First-principles data

r2SCAN+rVV10 gives the cubic Nb3Al2C(110)/fluorite-type HgF2(110) interface a closest atomic contact across the interface of 1.72 angstrom and an interfacial dipole energy of -1.54 eV.
r2SCAN+rVV10 gives the face-centered cubic Ag(111)/rhombohedral CaSnF6(01-12) interface (remark: this method failed a lab check: work of separation) a W_sep of 0.364 J/m².
r2SCAN+rVV10 with HSE06 band edges gives fcc Cu(100)/orthorhombic PbZrO3(001) (remark: this method failed a lab check: a barrier's change between two metals on one substrate) a Schottky barrier Φn of 0.777 eV and a Schottky barrier Φp of 2.76 eV.
r²SCAN gives Ni in the Cu matrix a SFE change per unit solute content of 2.34 mJ/m² per at.%, a SFE of the solute-free matrix of 51.1 mJ/m² and a lattice volume expansion per solute atom of -1.34 Å3.
r2SCAN+rVV10 with HSE06 band edges gives a cubic BaSnO3(100)/cubic InP(100) stack, lattice match 2 a barrier height for holes going from the film to the substrate of -2.05 eV and a barrier height for electrons going from the substrate to the film of -0.849 eV.
r2SCAN+rVV10 with HSE06 band edges gives AuCu3-type TmIn3(100)/rock-salt MgO(100) (remark: this method failed a lab check: a barrier's change between two metals on one substrate; 4f levels left out) a Schottky barrier Φn of 2.12 eV and a Schottky barrier Φp of 4.58 eV.
r2SCAN+rVV10 gives P212121 As2O5(110) on R-3m B(10-11) a W_sep of 3.10 J/m², a closest atomic contact across the interface of 1.38 angstrom and an interfacial dipole energy of 1.63 eV.
r2SCAN+rVV10 gives Pm-3m CsCl(110) on Fd-3m C(110) a W_sep of 0.295 J/m², a closest atomic contact across the interface of 3.39 angstrom and an interfacial dipole energy of -0.526 eV.
r2SCAN+rVV10 with HSE06 band edges predicts that R-3m KLaO2(10-14) on C2/m Zn2V2O7(021) has a barrier height for holes going from the film to the substrate of 2.25 eV and a barrier height for electrons going from the substrate to the film of 3.93 eV.
r²SCAN predicts that Hf2Nb4SnC2P3 (space group P-6m2) has an average volume per atom of 15.6 Å³ per atom.
r²SCAN predicts that Y3Ir on HfO2 (remark: a learned potential made the glass) has a Φm,vac (separated metal slab) of 2.93 eV.
HSE06 with spin–orbit coupling gives In0.3125Ga0.6875As0.1875Sb0.8125/AlAs1−xSbx (x = 0.8125) on a (001) GaSb substrate a barrier height for electrons going from the first layer to the second layer of 0.666 eV, a barrier height for holes going from the first layer to the second layer of 0.482 eV, a calculated Eg(first layer) of 0.292 eV and a calculated Eg(second layer) of 1.44 eV.
r2SCAN+rVV10 gives the cubic CdF2(111)/antifluorite Na2Te(111) interface a W_sep of 0.436 J/m², a closest atomic contact across the interface of 2.20 angstrom and an interfacial dipole energy of 0.885 eV.
r2SCAN+rVV10 gives the α-Ga(111)/rock-salt MgO(100) interface a closest atomic contact across the interface of 2.06 angstrom and an interfacial dipole energy of 1.58 eV.
r2SCAN+rVV10 with HSE06 band edges gives P-3m1 CaO2H2(0001) on Fm-3m SrF2(111) a barrier height for holes going from the film to the substrate of 2.43 eV and a barrier height for electrons going from the substrate to the film of -0.501 eV.
r2SCAN+rVV10 gives monolayer α-In2Se3 (tetrahedral In down) on TaS2 an unrelaxed work of separation W_sep of 0.260 J/m², a monolayer–substrate separation of 3.34 angstrom, a WF of the contact of 6.13 eV and a vacuum-level shift ΔE_vac upon sheet adsorption of 0.537 eV.